PET-OMat-S (machine-learned potential) run on Hf2W (space group C2/m) finished: lowest zone-center optical phonon frequency (negative if imaginary) = 62.67 cm⁻¹